{"formula": "tetragonal WO3", "sg": "P4/ncc", "xc": "rSCAN", "remark": "doubtful: it includes the strain energy of another functional's geometry", "energy difference ΔE with respect to the P21/c phase [meV atom⁻¹]": 5.45}
{"formula": "rutile TiO2", "xc": "PBE", "energy difference ΔE with respect to the P21/c phase [meV atom⁻¹]": -32.40}
{"formula": "c-HfO2", "xc": "PET-OMAD-S (machine-learned potential)", "energy difference ΔE with respect to the P21/c phase [meV atom⁻¹]": 68.71}
{"formula": "ZrO2", "sg": "P42/nmc", "xc": "optB86b-vdW", "remark": "doubtful: it includes the strain energy of another functional's geometry", "energy difference ΔE with respect to the P21/c phase [meV atom⁻¹]": 24.74}